First-principles data

An O atom (bonded to 2 Ga and 2 Zn; 3.86 Å from the defect) at an O vacancy holding one H (charge +1; as H on metal; the missing O was bonded to 1 In, 2 Ga and 1 Zn; nearest metals Ga at 1.8 Å, Zn at 2.1 Å, In at 2.3 Å, Ga at 2.3 Å and Ga at 3.4 Å) in amorphous InGaZnO$_4$ was studied in LAK on r²SCAN geometries (remark: such values missed their lab check; a learned potential made the glass), where its ¹⁷O C_Q equals -3.53 MHz.